The reaction C3H9Si* + H2O → C3H10OSi + H* at a full inhibitor layer of (dimethylamino)trimethylsilane (bound by SiMe3(NMe2) + H* → SiC3H9* + C2H7N; 2.8 per nm²) on amorphous SiO2 with 4.1 OH per 100 Å² of surface (in-plane cell area 1.45 nm²) was studied in ωB97M-V//r2SCAN+rVV10 (remark: r2SCAN+rVV10 missed its lab check on layers' densities and losses; one patch of a glass that a learned potential made; the slab has a lower form), where its energy barrier with respect to the adsorbed state equals 1.76 eV, its saddle-point energy relative to the isolated reactants equals 1.22 eV, its reaction energy from the separated reactants to the adsorbed products equals -0.12 eV, its reaction energy from the separated reactants to the separated products equals 0.45 eV and its energy cost of desorbing the volatile by-product equals 0.57 eV.